Within r²SCAN, Pt7InGe2 (I4/mmm) is found to have an average volume per atom of 16 Å3/atom.
Within r²SCAN, Y2ThSi4 (Immm) is found to have an average volume per atom of 21 Å3/atom.
K2Se5S4 (P1) was studied in r²SCAN+rVV10, where its average volume per atom equals 29 Å3/atom.
Within r²SCAN+rVV10, LiInZrBr6 (P-31c) is found to have an average volume per atom of 31 Å3/atom.